| crystal | space group | theory | net magnetic moment μ [Bohr magnetons per atom] |
|---|---|---|---|
| Al1 Cu2 Ga1 S2 Se2 | C2 | r2SCAN meta-GGA | 0.00 |